Calculated properties

When orthorhombic barium strontium sulfide BaSr2S3 [Immm, orthorhombic] is calculated with GW (G0W0 from PBEsol), the theoretical E_g^dir is 3.075 eV.